Simulation summary

Gd1 Nb1 O4 (space group I41/a), (001) surface plane, 8.3 Å slab / HSEsol / electron affinity: 3.03 eV
Al1 O6 Ta2 (space group P42/mnm), (100) surface plane, 9.3 Å slab / LDA / electron affinity: 4.58 eV
ordered Mg0.25Cd0.5Zn0.25Se (space group P3m1), (11-20) surface plane, 4.2 Å slab / HSE06 / electron affinity: 3.29 eV
Br6 Li2 Pd1 (space group P-31m), sheet, 4 layers thick / r2SCAN / electron affinity: 5.90 eV
P1 Si1, sheet / r2SCAN / electron affinity: 4.16 eV
As1 Bi1 In2 (space group I-42d), (110) surface plane, 6.9 Å slab / sX-LDA / electron affinity: 4.44 eV
As1 B1, (110) film, ~12 Å thick / HSE06 / electron affinity: 4.66 eV
Al2GeSe (space group I-42d), (110) surface, 8.1 Å film / SOGGA / electron affinity: 4.17 eV
B2 Ca2 O7 Si1 (space group P-421m), (100) surface plane, 3.5 Å slab / r2SCAN / electron affinity: 1.38 eV
Ag2 Ca1 S2 (space group P-3m1), (11-20) surface plane, 4.1 Å slab / LDA / electron affinity: 3.93 eV
In1 N3 Sc2 (space group Pmmn), (001) surface plane, 9.6 Å slab / HSE06 / electron affinity: 4.20 eV
Cs2RhF4Cl2 (space group I4/mmm), (100) surface, 6.9 Å film / r2SCAN / electron affinity: 6.03 eV
As1 Ba1 Ca1 F1, (101) film, about 8 Å thick, orientation given in the ordered crystal's axes, with zinc in place of the outermost calcium / r2SCAN / electron affinity: 2.87 eV
Al1 As2 B1 (space group P-4m2), (100) surface plane, 16.4 Å slab / r2SCAN / electron affinity: 4.47 eV
As1 Ho1 O4 (space group I41/amd), (100) surface plane, 10.6 Å slab / PBEsol / electron affinity: 6.13 eV
Br1 Co1 Se1 (space group C2/m), sheet, 3 layers thick / rVV10 / electron affinity: 4.94 eV
Cs4 Ir1 O4 (space group C2/m), (010) surface plane, 6.7 Å slab / r2SCAN / electron affinity: 0.45 eV
Mg2Sc2MnS6, (110) film, about 10 Å thick (on the ordered crystal's own axes) / mBEEF / electron affinity: 3.91 eV
Mo2SSeTe2 (space group Cm), sheet, 2 layers / LDA (remark: doubtful) / electron affinity: 4.31 eV
Br1 Sb1 Sr2 (space group R-3m), (11-20) surface plane, 9.5 Å slab / BEEF-vdW / electron affinity: 3.20 eV
ordered La2S0.5Se2.5 (space group Immm), (100) surface plane, 4.3 Å slab / HSE06 / electron affinity: 2.73 eV
Cs3 H6 Ir1 (space group Fm-3m), (110) surface plane, 12.7 Å slab / r²SCAN+D3(BJ)+SOC / electron affinity: 1.02 eV
Au1 Se3 Sr1 Y1 (space group P21/m), (010) surface plane, 10.2 Å slab / r²SCAN+D3(BJ) / electron affinity: 3.85 eV
Cd1 Pb3 S2 Se2 (space group R-3m), (11-20) surface plane, 4.2 Å slab / SCAN+rVV10 / electron affinity: 3.16 eV
Cs2AgAuTe2 (space group P-6m2), (11-20) surface, 4.7 Å film / LDA / electron affinity: 1.55 eV
Al1 B5 N6 (space group C2), (100) surface plane, 11.9 Å slab / PBEsol (remark: doubtful: the cell isn't fully relaxed) / electron affinity: 4.85 eV
MnPt3O8, neutral O vacancy (next to 1 Mn and 2 Pt) in a sheet, 36-atom cell / r2SCAN (remark: not the ground state) / electron affinity: 6.35 eV
S3 Sn1 Sr2 (space group C2/c), (001) surface plane, 7.9 Å slab / r²SCAN+rVV10 / electron affinity: 1.48 eV
In1 P1 S1 Zn1 (space group R3m), (11-20) surface plane, 4.0 Å slab / r2SCAN / electron affinity: 3.34 eV
As3 Cd2 K1 Mg2 (space group R-3m), (11-20) surface plane, 4.4 Å slab / HISS / electron affinity: 2.71 eV
AgAlS2 (space group Pna21), (100) surface, 16.4 Å film / HSE06 / electron affinity: 3.76 eV
Ba2 N3 P1 (space group P-1), (001) surface plane, 6.3 Å slab / PBEsol / electron affinity: 0.79 eV